Calculated properties

Compound	Case	Method	Remark	Result
clean ruthenium (0001) surface	reaction Hf(NMe2)4 → C8H23HfN4* + H* (by C-H scission; Hf(NMe2)4 = tetrakis(dimethylamido)hafnium) at a full inhibitor layer of C6H6 (bound by C6H6 → C6H6*; 2.5 per nm²), less one molecule per cell,, 1.57 nm² supercell, gas pressure 10 Pa	transition-state theory on rev-vdW-DF2//r²SCAN+rVV10	not checked against measurements; an unconfirmed saddle; no path to this product was searched; the inhibitors move aside, over an unknown barrier; with estimated vibrations	lg(k_rev/s⁻¹), T = 250 °C 2.4
bare Mo(110)	reaction Mo(MeCp)(CO)2(NO) → O* + C8H7MoNO2* (Mo(MeCp)(CO)2(NO) = dicarbonyl(methylcyclopentadienyl)(nitrosyl)molybdenum) at a full inhibitor layer of acetic acid (bound by AcOH → C2H3O* + O* + ½ H2; 3.9 per nm²), 1.54 nm² cell, gas at 10 Pa	transition-state theory on rev-vdW-DF2//r²SCAN+rVV10	not checked against measurements; from a constrained structure, not a true saddle; with estimated vibrations	lg(k_rev/s⁻¹), T = 250 °C -9.9; log10 of the reaction probability at 250 °C 0.0
clean (100)-oriented TiN surface	reaction HfCl4 → HfCl3* + Cl* at a full inhibitor layer of trimethoxy(propyl)silane (bound by Si(nPr)(OMe)3 → SiC5H13O2* + CH3O*; 1.7 per nm²), 1.78 nm² supercell, gas pressure 10 Pa	transition-state theory on r²SCAN+rVV10	not checked against measurements; from a constrained structure, not a true saddle; with estimated vibrations	lg(k_rev/s⁻¹), T = 250 °C 2.9; log10 of the reaction probability at 250 °C 0.0
bare W(110)	reaction Hf(MeCp)2Me(OMe) → C14H19HfO* + H* (by C-H scission; Hf(MeCp)2Me(OMe) = methoxo(methyl)bis(methylcyclopentadienyl)hafnium), 1.13 nm² cell, gas at 10 Pa	transition-state theory on optB88-vdW//r²SCAN+rVV10	r2SCAN+rVV10 missed its lab check on sticking probabilities; crowded by its periodic images; with estimated vibrations	lg(k_rev/s⁻¹), T = 250 °C 4.5; log10 of the reaction probability at 250 °C 0.0
a-HfO2 with an OH site density of 6.7 sites/nm²	reaction O-H* + HfCp(NMe2)3 → O-Hf(C5H5)(NMe2)2* + HNMe2 (HfCp(NMe2)3 = (cyclopentadienyl)tris(dimethylamido)hafnium) at a full inhibitor layer of iodoethane (bound by EtI → C2H5* + I*; 1.7 per nm²), 1.19 nm² supercell, gas pressure 10 Pa	transition-state theory on optB88-vdW//r²SCAN+rVV10	not checked against measurements; a spectator ligand has slipped on or left its metal; from a constrained structure, not a true saddle; one patch of a glass that a learned potential made; with estimated vibrations	lg(k_rev/s⁻¹), T = 250 °C 6.7